Simulation summary

## YAg2InO4 (P-3m1)
GW (G0W0 from r2SCAN) results
calculated min. direct gap: 3.21 eV
quasiparticle weight at the valence band maximum: 0.76
quasiparticle weight at the conduction band minimum: 0.81
calculated fundamental gap including spin–orbit effects: 2.47 eV
calculated minimum direct band gap with spin-orbit coupling: 3.15 eV

## La3IrC4 (C2/m), recoil-free γ-ray resonance absorption by iridium-193
DFT-r2SCAN results
chemical isomer shift of Ir relative to iridium metal: 1.92 mm/s
ΔEQ(Ir): -9.29 mm/s
Ir-site Vzz: -59.8 ×10²¹ V/m²
(Vxx − Vyy)/Vzz at the Ir site: 0.22

## RuOBrCl (Imm2)
r2SCAN+rVV10 shifted to the HSE06 gap results
absorption coefficient at 589 nm from direct transitions: 66 per μm

## NiCo3Cr8S16 (Pmm2)
DFT-r2SCAN results
depth of the other spin channel's band edge below the valence band maximum: 0.05 eV
fully spin-polarised energy range at the bottom of the conduction band: 0.67 eV

## Sr2IrCuC (P4/mmm)
DFT-r2SCAN results
Ir quadrupolar coupling magnitude: 1816 MHz
highest pure quadrupole resonance frequency of iridium: 908 MHz

## LaIr (Cmcm)
DFT-r2SCAN results
Ir quadrupolar coupling magnitude: 368 MHz
highest pure quadrupole resonance frequency of iridium: 185 MHz

## Tl2CrSnBr6 (P-1)
DFT-HSE06 results
max. abs. magnetic moment per Cr atom (within atomic spheres): 3.56 μ_B

## ReO3-type ScF3, Mg-on-Sc substitution (Mg_Sc), growth conditions giving the lowest defect formation energy
r2SCAN with HSE06 band edges results
remark: further charges may be stable
E_form (EF at midgap): -0.53 eV

## chalcopyrite BeSnAs2, Cr-on-Sn substitution (Cr_Sn)
DFT-HSE06 results
E(0/-1) - E_VBM: 0.30 eV
E_CBM - E(0/-1): 1.03 eV
E(-1/-2) - E_VBM: 1.08 eV
E_CBM - E(-1/-2): 0.25 eV

## Y4Pd2O (I4/mmm)
DFT-r2SCAN results
formation enthalpy: -1.36 eV atom⁻¹

## TiV5Au2 (P-4m2), recoil-free γ-ray resonance absorption by gold-197
DFT-r2SCAN results
ΔEQ(Au): 0.18 mm/s
Au-site Vzz: 1.70 ×10²¹ V/m²
(Vxx − Vyy)/Vzz at the Au site: 0.05

## Co2Te3 (R-3c)
r2SCAN + SOC results
orbital moment of Te for c-axis magnetisation: 0.021 μ_B
orbital moment μL of Te for spins parallel to the a axis: 0.014 μ_B

## V4Cr3Ir (P4/mmm), 193Ir Mössbauer spectrum
DFT-r2SCAN results
ΔEQ(Ir): 0.60 mm/s
Ir-site Vzz: 3.88 ×10²¹ V/m²
(Vxx − Vyy)/Vzz at the Ir site: 0.00

## La2AuGa7 (P-4m2)
DFT-r2SCAN results
Au quadrupolar coupling magnitude: 239 MHz
highest pure quadrupole resonance frequency of gold: 119 MHz

## NaO3 (Imm2)
DFT-r2SCAN results
rms vibrational amplitude of Na in the a direction at 298 K: 0.151 Å
u_rms(Na) along b at 298 K: 0.134 Å
u_rms of Na along c at 298 K: 0.156 Å
rms vibrational amplitude of O in the a direction at 298 K: 0.195 Å
u_rms(O) along b at 298 K: 0.120 Å
u_rms of O along c at 298 K: 0.151 Å

## Y2Si2O7 (Pnma), electrons in the conduction band
r2SCAN + SOC results
thermopower at 600 K for a doping level of 1e+21 cm⁻³: -34 μV K⁻¹